Simulation summary

r²SCAN+rVV10 with PBEsol's Born charges and ε∞ gives perovskite SrHfO$_3$:Sn (4 Sn_Hf per 8 f.u.) (single stress-free SQS, space group P$\bar{1}$, pseudocubic axes a ≤ b ≤ c, single-domain response at 0 K and constant strain) (remark: this method missed its lab check) a lowest principal value of the static dielectric constant κ of 18.8, an intermediate principal static dielectric constant of 20.3 and a static dielectric constant κ along the highest-permittivity principal axis of 22.2.
LDA predicts that PbTiO$_3$ with the perovskite structure ((111) film, in-plane biaxial strain of 0%, s.g. Cm, pseudocubic lattice vectors a ≤ b ≤ c, one domain, T = 0 K, at fixed strain) (remark: the same calculation in r2SCAN+rVV10 missed its lab check; the cell is polar, so this may be a frozen ferroelectric's response) has a lowest principal value of the static dielectric constant κ of 38.5, an intermediate principal static dielectric constant of 393 and a static dielectric constant κ along the highest-permittivity principal axis of 530.
PBEsol gives rock-salt MgO with 4 Cd for Mg in 16 formula units (one quasi-random cell, stress-free, space group P1, pseudocubic axes a ≤ b ≤ c, single domain at 0 K and fixed strain) (remark: the same calculation in r2SCAN+rVV10 missed its lab check; r2SCAN+rVV10 misses the rise in permittivity seen in real (Be,Mg)O films) a lowest principal value of the static dielectric constant κ of 14.5, an intermediate principal static dielectric constant of 15.6 and a static dielectric constant κ along the highest-permittivity principal axis of 16.3.
PBEsol gives perovskite BaTiO$_3$ with 1 K for Ba and 1 Nb for Ti per 8 formula units (single SQS, zero stress, Cm, pseudocubic a ≤ b ≤ c, monodomain, 0 K, clamped) (remark: the same calculation in r2SCAN+rVV10 missed its lab check; the cell is polar, so this may be a frozen ferroelectric's response) a lowest principal value of the static dielectric constant κ of 43.4, an intermediate principal static dielectric constant of 70.2 and a static dielectric constant κ along the highest-permittivity principal axis of 78.4.
LDA gives perovskite SrZrO$_3$:C (1 C_Zr per 8 f.u.) (zero stress, P1, pseudocubic a ≤ b ≤ c, monodomain, 0 K, clamped) (remark: the same calculation in r2SCAN+rVV10 missed its lab check) a lowest principal value of the static dielectric constant κ of 24.7, an intermediate principal static dielectric constant of 24.8 and a static dielectric constant κ along the highest-permittivity principal axis of 29.4.
LDA gives perovskite BaTiO$_3$:Pb (2 Pb_Ba per 8 f.u.) (single SQS, zero stress, Cm, pseudocubic a ≤ b ≤ c, monodomain, 0 K, clamped) (remark: the same calculation in r2SCAN+rVV10 missed its lab check; the cell is polar, so this may be a frozen ferroelectric's response) a lowest principal value of the static dielectric constant κ of 48.5, an intermediate principal static dielectric constant of 247 and a static dielectric constant κ along the highest-permittivity principal axis of 312.
r²SCAN+rVV10 with PBEsol's Born charges and ε∞ gives rock-salt MgO with 4 Y for Mg and 2 Mg vacancies in 16 formula units (lowest arrangement found, stress-free, space group C2, pseudocubic axes a ≤ b ≤ c, single domain at 0 K and fixed strain) (remark: this method missed its lab check; r2SCAN+rVV10 misses the rise in permittivity seen in real (Be,Mg)O films) a lowest principal value of the static dielectric constant κ of 11.1, an intermediate principal static dielectric constant of 28.9 and a static dielectric constant κ along the highest-permittivity principal axis of 32.3.
LDA gives rock-salt MgO with 2 Al in place of Mg and 2 N in place of O in a 16 f.u. cell (lowest arrangement found, stress-free, space group Fmmm, pseudocubic axes a ≤ b ≤ c, single domain at 0 K and fixed strain) (remark: the same calculation in r2SCAN+rVV10 missed its lab check; r2SCAN+rVV10 misses the rise in permittivity seen in real (Be,Mg)O films) a lowest principal value of the static dielectric constant κ of 11.4, an intermediate principal static dielectric constant of 11.9 and a static dielectric constant κ along the highest-permittivity principal axis of 12.0.
LDA predicts that RP-phase Ba$_4$Hf$_3$O$_{10}$ ((001) film at +2% biaxial strain, space group Cmce, the ideal Ruddlesden-Popper cell's axes a ≤ b, single domain at 0 K and fixed strain) (remark: not checked against measurements; functionals give different space groups) has a lowest principal value of the static dielectric constant κ of 22.2, an intermediate principal static dielectric constant of 59.0 and a static dielectric constant κ along the highest-permittivity principal axis of 79.9.
LDA gives rutile TiO2 with 1 Y for Ti and 1 Sb for Ti in 16 formula units (lowest arrangement found, stress-free, space group Cm, the ideal rutile cell's axes a ≤ b, single domain at 0 K and fixed strain) (remark: the same calculation in r2SCAN+rVV10 missed its lab check; the rutile cell can't hold a distortion that may lower it; a very soft mode makes the permittivity uncertain along one axis; functionals disagree on how polar it is; the cell is polar, so this may be a frozen ferroelectric's response; undoped rutile TiO2 comes out much too soft) a lowest principal value of the static dielectric constant κ of 175, an intermediate principal static dielectric constant of 580 and a static dielectric constant κ along the highest-permittivity principal axis of 800.
r²SCAN+rVV10 with PBEsol's Born charges and ε∞ predicts that a SrTiO$_3$/SrZrO$_3$ superlattice (perovskite structure, (001) orientation) (2 and 2 cation planes in turn, stress-free, space group Pmc21, pseudocubic axes a ≤ b, single domain at 0 K and fixed strain) (remark: this method missed its lab check; the cell is polar, so this may be a frozen ferroelectric's response; omits the quantum motion that keeps real SrTiO3 non-polar) has a lowest principal value of the static dielectric constant κ of 32.4, an intermediate principal static dielectric constant of 39.3 and a static dielectric constant κ along the highest-permittivity principal axis of 49.8.
r²SCAN+rVV10 with PBEsol's Born charges and ε∞ predicts that a SrZrO$_3$/BaZrO$_3$ superlattice (perovskite structure, (001) orientation) (alternating 1 and 1 cation layers, zero stress, P21/m, pseudocubic a ≤ b, monodomain at 0 K, clamped) (remark: not checked against measurements; its symmetry isn't settled) has a lowest principal value of the static dielectric constant κ of 33.7, an intermediate principal static dielectric constant of 39.2 and a static dielectric constant κ along the highest-permittivity principal axis of 47.4.
PBEsol predicts that a (001) superlattice of perovskite SrTiO3 and CaTiO3 (3 and 1 cation planes in turn, stress-free, space group Pmc21, pseudocubic axes a ≤ b, single domain at 0 K and fixed strain) (remark: the same calculation in r2SCAN+rVV10 missed its lab check; a very soft mode makes the permittivity uncertain normal to the layers; functionals disagree over twofold along one direction; the cell is polar, so this may be a frozen ferroelectric's response; omits the quantum motion that keeps real SrTiO3 non-polar) has a lowest principal value of the static dielectric constant κ of 212, an intermediate principal static dielectric constant of 229 and a static dielectric constant κ along the highest-permittivity principal axis of 710.
PBEsol gives perovskite BaZrO3 with 1 Cd for Ba in 8 formula units (stress-free, space group Pm, pseudocubic axes a ≤ b ≤ c, single domain at 0 K and fixed strain) (remark: the same calculation in r2SCAN+rVV10 missed its lab check; the cell is polar, so this may be a frozen ferroelectric's response) a lowest principal value of the static dielectric constant κ of 38.3, an intermediate principal static dielectric constant of 42.8 and a static dielectric constant κ along the highest-permittivity principal axis of 43.9.